{"formula": "a-InGaZnO4 at a low density of 5.24 g/cm³", "case": "Ga atom (bonded to 4 O at 1.83 to 1.86 Å), defect-free, quenched sample 8", "xc": "HSE06 on r²SCAN geometries", "remark": "such values missed their lab check; a learned potential made the glass", "quadrupole coupling C_Q of ⁷¹Ga [MHz]": -12.9}
{"formula": "adsorbed CH3OH on the Si-terminated (011) facet of PtSi (axes chosen so that b < a < c)", "xc": "optB88-vdW//rev-vdW-DF2", "remark": "the same calculation in rev-vdW-DF2 missed its lab check", "adsorption energy (negative if bound) [eV]": -0.81, "formation energy (against CH4(g), H2O(g) and H2(g)) [eV]": 0.34}
{"formula": "beta-Ga2O3", "sg": "C2/m", "case": "H on O's site, threefold (two tetrahedral Ga neighbors) O site, charge +1, no free-carrier scattering, 1e20 defects/cm³", "xc": "r²SCAN + T-matrix and Boltzmann transport", "remark": "this method missed its lab check on dopants that give free carriers", "mean phonon-defect scattering rate from the mass change alone (1.5 THz) [ns⁻¹]": 0.016, "mean phonon-defect scattering rate from the mass change alone (2 THz) [ns⁻¹]": 0.055, "mean phonon-defect scattering rate from the mass change alone (3 THz) [ns⁻¹]": 0.24, "mean phonon-defect scattering rate from the mass change alone (4 THz) [ns⁻¹]": 0.93, "mean phonon-defect scattering rate from the mass change alone (6 THz) [ns⁻¹]": 7.2}
{"formula": "a-Ga-Zn-O (cation ratio Ga:Zn = 2:1)", "case": "Ga atom (bonded to 5 O; to 4 O without the defect; 2.50 Å from the defect) at interstitial H (charge -1; as a hydroxyl; nearest metals Ga at 2.4 Å, Ga at 2.4 Å, Ga at 2.5 Å, Ga at 2.5 Å and Ga at 2.6 Å)", "xc": "DFT-r2SCAN", "remark": "not checked against measurements; a learned potential made the glass; metals trap two of the electrons, and in HSE06 such forms are almost never as stable as charge +1; without the cell's charged background, about 0.2 eV higher per unit of positive charge; with the core hole its sign may differ", "initial-state Ga 1s binding-energy shift (relative to its element's mean in the defect-free film) [eV]": -0.15, "initial-state Ga 1s binding-energy shift (relative to the same atom without the defect) [eV]": -0.45}
{"formula": "hydroxylated ZrO2(-111) in the monoclinic phase, with 4.5 bridging OH/nm²", "case": "reaction OH* + aniline → NHPh* + H2O, 1.33 nm² cell", "xc": "optB88-vdW//r²SCAN+rVV10", "remark": "r2SCAN+rVV10 missed its lab check on barriers; includes a rearrangement of the surface", "activation barrier (from the adsorbed state) [eV]": 0.52}
{"formula": "PF3 adsorbed on the mixed aluminum/nickel-terminated (110) face of NiAl already covered with 4.9 Al(CH3) species per square nanometer", "case": "1.64 nm² cell", "xc": "r²SCAN+rVV10//rev-vdW-DF2", "remark": "the same calculation in rev-vdW-DF2 missed its lab check on clean surfaces; the clean surface's cell may differ in width", "change in adsorption energy from the clean surface (positive if weaker) [eV]": -0.01}
{"formula": "bare TiN(100)", "case": "recoil ejection of N from the surface, kick along the outward normal to the N atom, which has 5 N-Ti bonds to the surface and is outermost, 0.71 nm² cell at 0 K", "xc": "RPBE on r²SCAN geometries", "remark": "not checked against measurements", "frozen-atom removal energy (to take neutral N far away with every atom frozen) [eV]": 7.87}
{"formula": "amorphous In-Ga-Zn oxide (In:Ga:Zn = 1:2:1)", "case": "H atom (neighbours Ga at 1.60 Å (which has 3 O), Ga at 2.20 Å (3 O), In at 2.23 Å (4 O); nearest O at 2.65 and 2.69 Å) at an O vacancy holding one H (charge 0; as H on metal; the missing O was bonded to 1 In, 2 Ga and 1 Zn; nearest metals Ga at 1.7 Å, In at 1.8 Å, Ga at 2.1 Å, Zn at 2.6 Å and Zn at 3.6 Å)", "xc": "DFT-r2SCAN", "remark": "not checked against measurements; a learned potential made the glass; this form is never the stable one in HSE06", "isotropic ¹H hyperfine coupling [MHz]": 122, "principal ¹H hyperfine value (smallest in size) [MHz]": 114, "principal ¹H hyperfine value (middle in size) [MHz]": 115, "principal ¹H hyperfine value (largest in size) [MHz]": 137}
{"formula": "corundum (Al2O3)", "case": "Mg_Al, charge +1, spin 1, about C1 symmetry, nucleus: Al with 6 O at 1.82 to 1.98 Å, 1.87 Å from the atom with the most spin", "xc": "r²SCAN on HSE06 geometries", "quadrupole coupling eQVzz/h of ²⁷Al [MHz]": -2.16, "net spin on the atom (in its Voronoi cell) [electrons]": -0.007}
{"formula": "Si(100)(2×1)-Cl, one Cl atop each dimer atom", "case": "etch step (*Ge)SiCl3 + Cl(g) → *Ge• + SiCl4(g) (Cl• breaking the last Si-Ge back bond, from the Si side; once the site has reacted with 2 Cl2; Ge in place of three of the site's Si neighbours), 1.18 nm² cell", "xc": "r²SCAN+rVV10", "remark": "includes the strain of a crowded layer; without the halogen atom's spin-orbit coupling", "zero-point correction to the transition-state energy (relative to the separated reactants) [eV]": 0.00, "zero-point correction to the adsorption energy before reaction [eV]": 0.01}
{"formula": "Ru_1 on Ir(110)", "xc": "RPBE", "remark": "the same calculation in r2SCAN+rVV10 missed its lab check on metal adatoms; functionals disagree on its spin", "adsorption energy from the free atom (negative if bound) [eV]": -5.361}
{"formula": "gas-phase dissociative electron attachment e⁻ + GeH2Et2 → GeHEt2 + H⁻", "xc": "PBE0-D3(BJ)//ωB97X-D3(BJ)", "remark": "not checked against measurements", "thermochemical threshold energy at 0 K [eV]": 2.88}
{"formula": "hydrolytic Si–N scission mediated by aqueous NH3 in a Si(OH)3-NHSiH3 cluster representing silicon nitride", "case": "3 further explicit waters, etchant at 1 mol/L, associative path", "xc": "ωB97M-V/SMD//B3LYP-D4", "remark": "this method missed its lab check", "Gibbs energy of the product complex relative to the separated reactants (25 °C) [kJ/mol]": -11.9}
{"formula": "non-crystalline In–Ga–Zn oxide with [In]:[Ga]:[Zn] = 5:1:6", "case": "Zn atom (with a share of the trapped electrons; neighbours O at 1.93, 2.00 and 2.07 Å; nearest metal In at 2.54 Å; 1.54 Å from the defect) at an O vacancy (charge 0; the missing O was bonded to 1 In and 3 Zn; nearest metals In at 1.5 Å, Zn at 1.5 Å, Zn at 2.4 Å, Zn at 2.9 Å and In at 3.5 Å)", "xc": "DFT-r2SCAN", "remark": "not checked against measurements; a learned potential made the glass; it may ionize in a larger cell; with the core hole its sign may differ", "initial-state Zn 1s binding-energy shift (relative to its element's mean in the defect-free film) [eV]": 0.52, "initial-state Zn 1s binding-energy shift (relative to the same atom without the defect) [eV]": 0.86}
{"formula": "cubic W", "sg": "Im-3m, no. 229", "case": "in shear on (123) along [-1-11], other stresses relaxed", "xc": "DFT-PBEsol", "true shear stress (at 19.2% shear strain) [GPa]": 18.0, "true shear stress (at 21% shear strain) [GPa]": 17.3}
{"formula": "the reaction cyclo[C(CH3)(O)CHCHCHCH]* → (MeCp)* + O* on Rh(111)", "xc": "r²SCAN+rVV10//rev-vdW-DF2", "remark": "the same calculation in rev-vdW-DF2 missed its lab check; the slab's lower magnetic state isn't used", "activation barrier from the adsorbed reactant [eV]": 0.45}